First-principles data

Q: What does DFT (r2SCAN) give for S at the coincidence interface of Rh(111) with N-terminated TiN(111) (one solute atom per 1.00 nm², matched at 16:13 surface cells, rotated by 13.9°, TiN strained by -0.4% and -0.4%) (remark: not checked against measurements; an idealized interface, with no sites tried inside the TiN; the host has moments that may be an artifact)?
A: The free-surface segregation energy from a substitutional site in bulk Rh (negative if bound) (solute on the Rh fracture surface) is -3.52 eV.

Task: estimate the DFT (r2SCAN) result for P segregant at the Ta-terminated Rh(111)/WC-type TaN(0001) coincidence interface (1 solute per 1.00 nm², 16:13 surface unit cell match, twist angle 13.9°, TaN strain 1.5% and 1.5%) (remark: not checked against measurements; an idealized interface, with no sites tried inside the TaN; the host has moments that may be an artifact; the conductor would break within itself first).
Answer: free-surface segregation energy from a substitutional site in bulk Rh (negative if bound) (solute on the TaN fracture surface) -2.41 eV

Q: What does DFT (r2SCAN) give for Ag at the Σ5 (001) twist boundary in face-centred cubic Rh (solute concentration at the boundary of 1 atom/0.72 nm²) (remark: not checked against measurements)?
A: The free-surface segregation energy from a substitutional site in bulk Rh (negative if bound) (solute at its most stable site on either fracture surface) is -1.36 eV.

Q: What does DFT (r2SCAN) give for F at the coincidence interface of Rh(111) with Si-terminated 3C-SiC(111) (one solute atom per 0.75 nm², matched at 4:3 surface cells, rotated by 30°, SiC strained by 0.7% and 0.7%) (remark: not checked against measurements; an idealized interface, with no sites tried inside the SiC; the conductor would break within itself first; includes a transfer of charge that parted faces wouldn't have)?
A: The free-surface segregation energy from a substitutional site in bulk Rh (negative if bound) (solute on the SiC fracture surface) is -6.61 eV.